Calculated properties

compound  space group  theory  remark  orbital magnetic moment of the most magnetic element [μ_B]
Ru2Co5Ni  I4/mmm, tetragonal  DFT (r2SCAN)  doubtful  0.080
Fe2CoB2  P4/mbm  DFT (r2SCAN)  doubtful  0.042